{"formula": "rhombohedral Mg2SnS", "sg": "R-3m, rhombohedral", "xc": "DFT (r2SCAN)", "5s-projected electron count per Sn site in the occupied bands": 1.8, "occupied Sn 5s band centre relative to EF [eV]": -7.20, "5p-projected electron count per Sn site in the occupied bands": 3.4, "occupied Sn 5p band centre relative to EF [eV]": -2.43, "3p-projected electron count per S site in the occupied bands": 5.5, "occupied S 3p band centre relative to EF [eV]": -4.76}